Calculated properties

At the r²SCAN+U level, Ni$_5$SiO$_8$ [F$\bar{4}$3m, cubic] shows a volume of 9.6 Å³/atom.